Computed values

Within PBE+D3, InTe (P63/mmc) (remark: without LO-TO splitting) is found to have a highest zone-center phonon of 207 cm⁻¹.